We ran RPBE on r2SCAN geometries on a vacant Zr site in amorphous Cu50Zr50 (mean over sites) (remark: not checked against measurements; a learned potential made the glass; only 1 site gave a value; sites were chosen for an easy hop of the host's atom) and found that its migration barrier for a neighbouring Zr atom jumping into the vacancy is 0.29 eV.